Si2CGe (Fmm2), (1 1 0) surface plane, 6.5 Å film by DFT (r2SCAN) -> electron affinity (EA) 4.66 eV